DFT results

We ran DFT-HSE06 on Li₂SnS₃ (lithium tin sulfide) [C2/m] and found that its calculated band gap is 2.33 eV. Experiment gives Li2SnS3 (monoclinic, C2/c) a band gap of 2.38 eV.
When the Pa-Fe-Co compound Pa₂Fe₃Co [P6₃/mmc] is calculated with DFT-r2SCAN, the lowest optical vibration at Γ is 54 cm⁻¹ and the highest vibration at Γ, without the longitudinal shift is 295 cm⁻¹.